Task: estimate the r2SCAN with HSE06 band edges result for the point defect Mg_Ga in tetragonal CuMg2GaS4 (space group I-42m, No. 121) (remark: further charges may be stable).
Answer: zero-phonon line (ZPL) for electron capture at q = 0 2.27 eV, E_rel (e⁻ capture at q = 0) 0.16 eV, emission peak energy for radiative electron capture in charge state 0 2.12 eV and PL FWHM (300 K, electron capture, initial charge 0) 0.21 eV